Calculated properties

## rutile SnO2(110) with 4.7 nm⁻² terminal OH and 4.7 nm⁻² bridging OH, reaction O-H* + MoO2Cl2 → O-MoO2Cl* + HCl at a full inhibitor layer of (dimethylamino)trimethylsilane (bound by SiMe3(NMe2) + H* → SiC3H9* + C2H7N; 2.3 per nm²), less one molecule per cell,, 1.29 nm² cell, gas at 10 Pa
transition-state theory on rev-vdW-DF2//r²SCAN+rVV10 results
remark: not checked against measurements; sensitive to the slab's thickness; with estimated vibrations
Arrhenius activation energy of the surface reaction starting from the adsorbed state at 400 °C: 0.64 eV
log10 of the rate constant from the adsorbed state in s⁻¹ at 400 °C: 8.4
log10 of the rate constant of the reverse reaction in s⁻¹ at 400 °C: 10.2
log10 of the reaction probability per surface collision at 400 °C: -4.9

## TiN (100), bare, reaction [C6H5S]* + Mo(CO)6 → [C6H5S]Mo(CO)5* + CO at a full inhibitor layer of benzenethiol (bound by PhSH → C6H5S* + ½ H2; 2.8 per nm²), 1.78 nm² cell, gas at 10 Pa
transition-state theory on r²SCAN+rVV10 results
remark: not checked against measurements; an unconfirmed saddle; its electronic state is in doubt; with estimated vibrations
Arrhenius activation energy of the surface reaction starting from the adsorbed state at 250 °C: 1.09 eV
log10 of the prefactor of the reaction from the adsorbed state in s⁻¹ at 250 °C: 10.6
log10 of the rate constant from the adsorbed state in s⁻¹ at 250 °C: 0.1

## a-WO3:OH (4.1 nm⁻², W native-oxide model) after MoCl5 chemisorption, O-H* + MoCl5 → O-MoCl4* + HCl, reaction MoCl4* + H2 → MoHCl3* + HCl, 1.46 nm² cell, gas at 10 Pa
transition-state theory on r²SCAN+rVV10 results
remark: not checked against measurements; one patch of a glass that a learned potential made; the precursor's own reaction is doubtful
Arrhenius activation energy of the surface reaction starting from the adsorbed state at 250 °C: 0.94 eV
log10 of the prefactor of the reaction from the adsorbed state in s⁻¹ at 250 °C: 9.4
log10 of the rate constant from the adsorbed state in s⁻¹ at 250 °C: 0.4
log10 of the rate constant of the reverse reaction in s⁻¹ at 250 °C: 11.5
log10 of the reaction probability per surface collision at 250 °C: -11.6

## a-SiO2 (4.1 OH/nm²), reaction O-H* + Co(iPr-amd)2 → O-Co(iPr-amd)* + HiPr-amd (Co(iPr-amd)2 = bis(N,N'-diisopropylacetamidinato)cobalt) at a full inhibitor layer of (dimethylamino)trimethylsilane (bound by SiMe3(NMe2) + H* → SiC3H9* + C2H7N; 2.8 per nm²), less one molecule per cell,, 1.45 nm² cell, gas at 10 Pa
transition-state theory on ωB97M-V//r²SCAN+rVV10 results
remark: not checked against measurements; one patch of a glass that a learned potential made; the slab has a lower form; with estimated vibrations
Arrhenius activation energy of the surface reaction starting from the adsorbed state at 250 °C: 0.25 eV
log10 of the rate constant from the adsorbed state in s⁻¹ at 250 °C: 8.5
log10 of the rate constant of the reverse reaction in s⁻¹ at 250 °C: 4.1
Arrhenius-form activation energy for release of the gaseous product from the surface at 250 °C: 1.43 eV
log10 k_des (k_des in s⁻¹) for the gaseous product at 250 °C: 5.4
log10 of the reaction probability per surface collision at 250 °C: -3.6

## a-HfO2 (6.7 OH/nm²), reaction HfCl4 → HfCl3* + Cl* at a full inhibitor layer of 1,2,4-triazole (bound by triazole + OH* → C2H2N3* + H2O; 4.2 per nm²), less one molecule per cell,, 1.19 nm² cell, gas at 10 Pa
transition-state theory on r²SCAN+rVV10 results
remark: not checked against measurements; an unconfirmed saddle; one patch of a glass that a learned potential made; with estimated vibrations
Arrhenius activation energy of the surface reaction starting from the adsorbed state at 250 °C: 1.12 eV
log10 of the prefactor of the reaction from the adsorbed state in s⁻¹ at 250 °C: 12.8
log10 of the rate constant from the adsorbed state in s⁻¹ at 250 °C: 2.0
log10 of the rate constant of the reverse reaction in s⁻¹ at 250 °C: 1.7
log10 of the forward turnover frequency in s⁻¹ at 250 °C, neglecting the reverse reaction: 1.7

## Cu2O(100) with 5.6 bridging OH per nm² (a model of copper's native oxide), carrying the product of O-H* + Ru(dmpd)2 → O-Ru(dmpd)* + Hdmpd, reaction Ru(dmpd)* + H2 → RuH* + Hdmpd, 1.43 nm² cell, gas at 10 Pa
transition-state theory on HSE06-D3(BJ)//r²SCAN+rVV10 results
remark: not checked against measurements; a bond of the adsorbed molecule is much longer than in the gas; a spin crossing wasn't calculated; the precursor's own reaction is doubtful; the reference surface relaxed to a lower form
Arrhenius activation energy of the surface reaction starting from the adsorbed state at 250 °C: 0.21 eV
log10 of the rate constant from the adsorbed state in s⁻¹ at 250 °C: 11.3
log10 of the forward turnover frequency in s⁻¹ at 250 °C, neglecting the reverse reaction: 1.1

## (2×1) oxygen-covered Mo(110) surface (½ ML in threefold sites), reaction [C4H9S]* + MoO2Cl2 → Cl* + [C4H9S]MoO2Cl at a full inhibitor layer of butanethiol (bound by BuSH → C4H9S* + ½ H2; 5.0 per nm²), 1.82 nm² cell, gas at 10 Pa
transition-state theory on optB88-vdW//r²SCAN+rVV10 results
remark: not checked against measurements; from a constrained structure, not a true saddle; the top may be a constrained point on the way into the layer; with estimated vibrations
Arrhenius activation energy of the surface reaction starting from the adsorbed state at 400 °C: 1.54 eV
log10 of the rate constant from the adsorbed state in s⁻¹ at 400 °C: 0.6
log10 of the rate constant of the reverse reaction in s⁻¹ at 400 °C: 12.9
log10 of the reaction probability per surface collision at 400 °C: -11.0

## bare W(110), reaction C4H4N* + H2O → pyrrole + OH* at a full inhibitor layer of pyrrole (bound by pyrrole → C4H4N* + ½ H2; 4.7 per nm²), 1.48 nm² cell, gas at 10 Pa
transition-state theory on optB88-vdW//r²SCAN+rVV10 results
remark: r2SCAN+rVV10 missed its lab check on layers' densities and losses
Arrhenius activation energy of the surface reaction starting from the adsorbed state at 250 °C: 0.70 eV
log10 of the rate constant from the adsorbed state in s⁻¹ at 250 °C: 4.2
log10 of the rate constant of the reverse reaction in s⁻¹ at 250 °C: 0.5
Arrhenius-form activation energy for release of the gaseous product from the surface at 250 °C: 1.00 eV
log10 k_des (k_des in s⁻¹) for the gaseous product at 250 °C: 9.7
log10 of the reaction probability per surface collision at 250 °C: -7.4

## adsorbate-free (010) face of NiSi (Miller indices referred to the Pnma cell with b shortest), reaction [C4H9S]* + Hf(NMe2)4 → NMe2* + [C4H9S]Hf(NMe2)3 (Hf(NMe2)4 = tetrakis(dimethylamido)hafnium) at a full inhibitor layer of butanethiol (bound by BuSH → C4H9S* + H*; 4.4 per nm²), less one molecule per cell,, 1.13 nm² cell, gas at 10 Pa
transition-state theory on optB88-vdW//r²SCAN+rVV10 results
remark: not checked against measurements; crowded by its periodic images; from a constrained structure, not a true saddle; the reference layer relaxed to a lower form; the slab has a lower form; with estimated vibrations
Arrhenius activation energy of the surface reaction starting from the adsorbed state at 250 °C: 2.22 eV
log10 of the rate constant from the adsorbed state in s⁻¹ at 250 °C: -13.1

## a-Al2O3 (7.2 OH/nm²), reaction [C8H17O3P]H* + MoO2Cl2 → [C8H17O3P]MoO2Cl* + HCl at a full inhibitor layer of octylphosphonic acid (bound by OctPO3H2 → OctPO3H2*; 4.5 per nm²), 1.11 nm² cell, gas at 10 Pa
transition-state theory on r²SCAN+rVV10 results
remark: not checked against measurements; from a constrained structure, not a true saddle; one patch of a glass that a learned potential made; the constraint may raise the top; the products lie above the transition state; the reference layer relaxed to a lower form; the slab has a lower form; with estimated vibrations
Arrhenius activation energy of the surface reaction starting from the adsorbed state at 400 °C: 1.25 eV
log10 of the prefactor of the reaction from the adsorbed state in s⁻¹ at 400 °C: 12.4
log10 of the rate constant from the adsorbed state in s⁻¹ at 400 °C: 3.0
log10 of the reaction probability per surface collision at 400 °C: -11.8

## bare Ru(0001) surface, reaction HfCl4 → HfCl3* + Cl* at a full inhibitor layer of 1,3-diisopropylimidazol-2-ylidene (bound by IiPr → C9H15N2* + ½ H2; 1.9 per nm²), 1.57 nm² cell, gas at 10 Pa
transition-state theory on r²SCAN+rVV10 results
remark: not checked against measurements; an unconfirmed saddle; the inhibitors move aside, over an unknown barrier; with estimated vibrations
Arrhenius activation energy of the surface reaction starting from the adsorbed state at 250 °C: 1.15 eV
log10 of the prefactor of the reaction from the adsorbed state in s⁻¹ at 250 °C: 12.0
log10 of the rate constant from the adsorbed state in s⁻¹ at 250 °C: 0.9
log10 of the rate constant of the reverse reaction in s⁻¹ at 250 °C: -2.8
log10 of the reaction probability per surface collision at 250 °C: -11.9

## a-InGaZnO4 (6.9 OH/nm²), reaction O-H* + Ru(PhEt)(Et-chd) → O-Ru(PhEt)(Et-chd·H)* (Ru(PhEt)(Et-chd) = (1-ethyl-1,4-cyclohexadiene)(ethylbenzene)ruthenium), 1.16 nm² cell, gas at 10 Pa
transition-state theory on rev-vdW-DF2//r²SCAN+rVV10 results
remark: this method missed its lab check on sticking probabilities; a lower path may exist; crowded by its periodic images; one patch of a glass that a learned potential made; the slab has a lower form
Arrhenius activation energy of the surface reaction starting from the adsorbed state at 250 °C: 1.11 eV
log10 of the rate constant from the adsorbed state in s⁻¹ at 250 °C: 1.3
log10 of the rate constant of the reverse reaction in s⁻¹ at 250 °C: 6.4
log10 of the forward turnover frequency in s⁻¹ at 250 °C, neglecting the reverse reaction: -4.3